| Formula | Symmetry | Case | Theory | Remark | Result | experimental value |
|---|---|---|---|---|---|---|
| sapphire (Al₂O₃) | - | Feᵢ defect, net spin 1 μB at charge +3 and 0 μB at charge +2 | HISS | the spin is unsure; this method missed its lab check | (2+/3+) charge transition level above the VBM 2.37 eV; (2+/3+) charge transition level below the CBM 7.08 eV | - |
| β-Si₃N₄ | - | Taᵢ defect, net spin 1 μB at charge 0 and 0 μB at charge -1, in a metastable form at charge -1 | r2SCAN | one charge is never the lowest (negative U); this method missed its lab check | (1-/0) charge transition level above the VBM 4.51 eV; (1-/0) charge transition level below the CBM 0.48 eV | - |
| quartz (SiO₂) | P3₂21 | Liᵢ–C_O complex, net spin 2 μB at charge +1 and 1 μB at charge 0, in a metastable form at charge +1 | HSE06 | the pair isn't bound at some charges | (0/1+) charge transition level above the VBM 1.73 eV; (0/1+) charge transition level below the CBM 6.09 eV | - |
| hafnon (HfSiO₄) | - | Cuᵢ defect | G0W0 from r²SCAN + r²SCAN relaxation energies | a lower state may be missing; less sure for a partly filled d or f shell; the carriers may be the host's own; the host's gap may be too narrow; not converged with the cell's size; not checked against measurements | (1+/2+) charge transition level above the VBM 2.59 eV; (1-/1+) charge transition level above the VBM 6.24 eV | - |
| ordered GeSe₀.₂₅S₀.₇₅ | P1̄ | Taᵢ defect, an ordered alloy | r²SCAN+rVV10 with HSE06 band edges | a lower state may be missing; spin-orbit coupling matters here, and is left out; less sure for a partly filled d or f shell; a charge may not be stable | (1-/0) charge transition level above the VBM 0.93 eV; (1-/0) charge transition level below the CBM 0.69 eV | - |
| B-Nb₂O₅ | C2/c | Niᵢ defect | G0W0 from r²SCAN + r²SCAN relaxation energies | a lower state may be missing; less sure for a partly filled d or f shell; a charge may not be stable; the host's gap is unsure; a doubtful quasiparticle; not converged with the cell's size; not checked against measurements | (0/1+) charge transition level above the VBM 3.83 eV | - |
| ordered Hf₀.₅Zr₀.₅O₂ | Pc | Al_Hf defect, net spin 2 μB at charge +1 and 1 μB at charge 0 | HISS | the same atoms are lower as another defect; the host itself traps this carrier about as well; this method missed its lab check | (0/1+) charge transition level above the VBM 1.02 eV; (0/1+) charge transition level below the CBM 5.47 eV | - |
| Al₇BN₈ | Cm | K_Al defect, an ordered alloy, on the 4b site with 4 N neighbours at a mean 1.90 Å | HSE06 | a lower state may be missing; the host's gap may be too narrow | (2-/1-) charge transition level above the VBM 1.96 eV; (2-/1-) charge transition level below the CBM 3.09 eV | - |
| zinc-blende SiGe | F-43m | vacancy of Ge next to interstitial H, an ordered alloy, net spin 0 μB at charge -1 and 1 μB at charge -2 | r2SCAN | the same atoms are lower as another defect; the spin is unsure; this method missed its lab check | (2-/1-) charge transition level above the VBM 0.76 eV; (2-/1-) charge transition level below the CBM 0.01 eV | - |
| zinc-blende CdTe | F-43m | Sb on Te's site | HSE06 | spin-orbit coupling matters here, and is left out; not checked against measurements | (1-/0) charge transition level above the VBM 0.42 eV; (1-/0) charge transition level below the CBM 1.16 eV | CdTe (F-43m): defect level above the valence band 0.103 eV (single crystal, for Sb, acceptor, Sb on Te site, temperature-dependent Hall), defect level above the valence band 103 meV (single crystal, for Sb, acceptor, Te site, (0/-), temperature-dependent Hall) |
| Si | - | S_Si–B_Si complex, in its lowest form at each charge | HSE06 | - | (0/1+) charge transition level above the VBM 0.84 eV; rate of change with pressure of E_T − E_V for the (+1/0) level -7 meV/GPa; rate of change with pressure of E_C − E_T for the (+1/0) level -11 meV/GPa | - |
| ZrSiO4 | I41/amd | Rh on Zr's site | r²SCAN with HSE06 band edges | less sure for a partly filled d or f shell; the carriers may be the host's own; a charge may not be stable; the host's gap may be too narrow | (3-/2-) charge transition level above the VBM 5.80 eV; (3-/2-) charge transition level below the CBM 0.65 eV | - |
| 2H-MoTe2 | P63/mmc | Pt on Mo's site | r²SCAN+rVV10 with HSE06 band edges | spin-orbit coupling matters here, and is left out; less sure for a partly filled d or f shell; a charge may not be stable | (1+/2+) charge transition level above the VBM 0.07 eV; (1+/2+) charge transition level below the CBM 1.12 eV; (2-/1-) charge transition level above the VBM 1.06 eV; (2-/1-) charge transition level below the CBM 0.13 eV | - |
| BN | F-43m | Mn on B's site | DD-RSH-CAM | less sure for a partly filled d or f shell; this method missed its lab check | (1+/2+) charge transition level above the VBM 0.46 eV; (1+/2+) charge transition level below the CBM 6.08 eV; (0/1+) charge transition level above the VBM 1.62 eV; (0/1+) charge transition level below the CBM 4.92 eV; (1-/0) charge transition level above the VBM 3.02 eV; (1-/0) charge transition level below the CBM 3.52 eV | - |
| ZnO | - | Sn_Zn–F_O complex, in its lowest form at each charge | HSE06 | the pair may not be bound; its two charges lie on unlike sites or axes; not checked against measurements | (1+/3+) charge transition level above the VBM 1.50 eV; rate of change with pressure of E_T − E_V for the (+3/+1) level -37 meV/GPa; rate of change with pressure of E_C − E_T for the (+3/+1) level 53 meV/GPa | - |
| ordered PbZr₀.₅Ti₀.₅O₃ | R3m | Pt_Pb defect, on the 3a site with 9 O neighbours at a mean 2.77 Å | r²SCAN with HSE06 band edges | spin-orbit coupling matters here, and is left out; less sure for a partly filled d or f shell; the host's gap is unsure | (0/2+) charge transition level above the VBM 0.80 eV; (0/2+) charge transition level below the CBM 3.08 eV | - |